formula	space group	case	experimental value	functional	calculated maximum bandgap in the neighbourhood of the Fermi energy [eV]	calculated E_LUMO − E_HOMO [eV]
zinc-blende InAs	F-43m	B substituting for In, 1 in 16	undoped InAs (sphalerite, F-43m): band gap = 0.36 eV (at Γ)	HSE06	0.421	0.421